formula	space group	system	theory	remark	result
HfO2:La (Pca2₁, 12.5% cation-site substitution, 3.12% of O sites vacant for charge balance)	-	(001) film, +2% biaxial strain, one Hf28La4O62 SQS, lowest-barrier unconstrained switching path found, 32 f.u.	HSE06 on r2SCAN+rVV10 geometries	the polar phase is strongly distorted	computed band gap (at the transition state) 5.23 eV
elementary step HCOOH* ⟶ COOH* + H* on a Ru(0001) surface precovered with hexafluoroacetylacetonate at 1.3 nm⁻²	-	1.59 nm² cell, hfac: hexafluoroacetylacetonate	r2SCAN+rVV10//rev-vdW-DF2	the same calculation in rev-vdW-DF2 missed its lab check on clean surfaces' barriers; the clean surface's cell may differ in width	E_TS(covered) − E_TS(clean), both relative to the gas phase -0.13 eV
AlN(0001), with NH2 on three in four of the top Al atoms and NH3 on the rest, then modified (NH2 replaced by F: 1.0 per nm²)	-	recoil ejection of AlF from the surface, T = 0 K, supercell area 1.00 nm², outward normal recoil of the whole AlF species, with its Al atom 2.52 Å deeper than the topmost atom and 3 Al–N bonds to the surface	r2SCAN	not checked against measurements	energy required to fully detach neutral AlF without re-optimisation of either fragment 9.94 eV
the aqueous equilibrium [CrO2(OH)2] + C2H4O2 ⇌ [CrO3(C2H4O2)] + H2O	-	ligand, in any protonation state: acetate	PBE0-D3(BJ)/SMD//B3LYP-D4 with no outer waters	not checked against measurements, and ωB97M-V/SMD's mean absolute error on binding constants is 9.3 log units	log K_eq at 25 °C -3.8
Si–N bond cleavage in SiF3-NHSi(CH3)3 (a cluster model of SiCN) by H3PO4 in aqueous solution	-	plus 3 explicit H2O, etchant conc. 1 M, proceeding associatively	r2SCAN-D4/SMD//B3LYP-D4	this method missed its lab check	ΔG(separated reactants → adduct Int4) at 25 °C -39.5 kJ/mol; G(product complex) − G(separated reactants) at 25 °C -68.3 kJ/mol
amorphous indium gallium zinc oxide with an atomic ratio of In:Ga:Zn = 2:2:1	-	O atom (neighbours Ga at 1.88 Å (which has 4 O), Ga at 1.90 Å (4 O), In at 2.12 Å (6 O)), quenched, defect-free, sample ID 7, 1 eV broadening applied, energy calibrant: measured ZnO peak	r2SCAN with a full core hole	not checked against measurements; a learned potential made the glass	maximum cross-section σ_max of the 1st of 3 O K-edge absorption peaks 1.22 Mb; maximum cross-section σ_max of O K-edge absorption peak 2 of 3 0.98 Mb; σ_peak (O K-edge XAS, peak 3 of 3) 0.35 Mb
reaction N2* → 2 N* on Mo/Si-terminated tetragonal MoSi2(110)	-	-	r2SCAN+rVV10//rev-vdW-DF2	not checked against measurements	ΔE of reaction with adsorbates at infinite separation -2.17 eV
SiH2Cl2 adsorbate on a fluorinated wz-ZnO(0001) slab with 5.6 bridging F per nm²	-	non-dissociative adsorption, θ = 0.92 nm⁻²	r2SCAN+rVV10	not checked against measurements; the slab has an unscreened polarization field; at best metastable, as a reacted form is lower in r2SCAN+rVV10; a bond of the surface opens	adsorption energy (negative if bound) -1.16 eV
amorphous In-Zn mixed oxide with a molar In-to-Zn ratio of 1:5	-	Zn atom (bonded to 5 O; 3.96 Å from the defect) at an O vacancy (charge +2; the missing O was bonded to 4 Zn; nearest metals Zn at 1.9 Å, Zn at 2.0 Å, Zn at 2.1 Å, Zn at 2.9 Å and Zn at 3.3 Å)	r2SCAN	such values missed their lab check; a learned potential made the glass	⁶⁷Zn quadrupolar coupling constant C_Q 13.9 MHz; electric field gradient asymmetry parameter 0.22
germanium (Ge)	Fd-3m, cubic	ordered alloy with C substituting for 1 of 16 Ge atoms, neutral Ge15C supercell, space group F-43m, (111)[11-2] shear, all other stress components relaxed	r2SCAN	-	shear stress based on instantaneous area at a shear strain γ of 1.4% 0.61 GPa; shear stress based on instantaneous area at a shear strain γ of 3.5% 1.52 GPa; shear stress based on instantaneous area at a shear strain γ of 7% 2.91 GPa; shear stress based on instantaneous area at a shear strain γ of 10.5% 4.05 GPa; shear stress based on instantaneous area at a shear strain γ of 14% 4.95 GPa; shear stress based on instantaneous area at a shear strain γ of 17.5% 5.54 GPa
hexagonal gallium(III) nitride	-	Mn at the Ga position, charge state +2, 2 unpaired electrons, free-carrier scattering neglected, defect concentration 1 × 10²⁰ cm⁻³	HSE06 (partly with r2SCAN force constants) + T-matrix and Boltzmann transport	the same calculation in r2SCAN missed its lab check on dopants that give free carriers; the defect's scattering is probably a little low; leaves out scattering by the defect's spin or reorientation; the change in the bonds probably reaches beyond the atoms calculated; from a small supercell, whose images affect the defect strongly	mean phonon scattering rate at 1 THz due solely to defect-induced IFC changes 0.013 ns⁻¹; mean phonon scattering rate at 1.5 THz due solely to defect-induced IFC changes 0.078 ns⁻¹; mean phonon scattering rate at 2 THz due solely to defect-induced IFC changes 0.29 ns⁻¹; mean phonon scattering rate at 3 THz due solely to defect-induced IFC changes 2.1 ns⁻¹; mean phonon scattering rate at 4 THz due solely to defect-induced IFC changes 12 ns⁻¹; mean phonon scattering rate at 6 THz due solely to defect-induced IFC changes 53 ns⁻¹
amorphous In-Ga-Zn oxide (In:Ga:Zn = 3:1:2)	-	In atom (bonded to 5 O; to 6 O without the defect; 2.35 Å from the defect) at an O vacancy (charge +2; the missing O was bonded to 4 In; nearest metals In at 2.3 Å, In at 2.4 Å, In at 2.5 Å, In at 2.6 Å and Ga at 3.5 Å)	HSE06 on r2SCAN geometries	such values missed their lab check, which had only other elements; a learned potential made the glass	nuclear quadrupole interaction constant C_Q(¹¹⁵In) -142 MHz
rutile titania	-	Mn at the Ti position, charge 0, spin 3/2, about D2h symmetry, nucleus: Mn with 6 O at 1.90 to 1.93 Å, part of the defect and with the most spin	DD-PBE0 on HSE06 geometries	transition-metal guests' couplings missed their lab check; the orbital term is left out, and may be large	⁵⁵Mn isotropic hyperfine coupling constant -125 MHz; uniaxial hyperfine parameter b of manganese-55 (defined by A∥ = a + 2b) 2.77 MHz
complex of one oxygen vacancy and 2 chlorine atoms near the a-Al2O3/a-InGaZnO4 interface	-	0.2 angstroms inside the InGaZnO4 (amorphous) from interface 1	HISS	one site in one model; its depth differs with its charge; not checked against measurements	energy required to remove 2 Cl as free atoms, with the charge staying at +1 3.57 eV
Janus monolayer of SnS-type PbGeSe2 with the GeSe half above and the PbSe half below	-	structure relaxed starting from a polar configuration	LDA	not checked against measurements	effective charge per metal atom averaged over the polar displacement 4.9 e
rhombohedral LAO	-	Sr at the La position adjacent to Sr at the La position, in the q = 0 charge state	r2SCAN	such values missed their lab check	O 1s binding energy shift relative to defect-free bulk in the initial-state approximation (single atom 1.8 Å from the defect centre) -0.30 eV; O 1s binding energy shift relative to defect-free bulk in the initial-state approximation (single atom 1.9 Å from the defect centre) 3.10 eV; O 1s binding energy shift relative to defect-free bulk in the initial-state approximation (single atom 2.0 Å from the defect centre) -0.12 eV; O 1s binding energy shift relative to defect-free bulk in the initial-state approximation (single atom 2.6 Å from the defect centre) 2.85 eV; O 1s binding energy shift relative to defect-free bulk in the initial-state approximation (single atom 3.1 Å from the defect centre) -0.17 eV; O 1s binding energy shift relative to defect-free bulk in the initial-state approximation (single atom 3.2 Å from the defect centre) 0.10 eV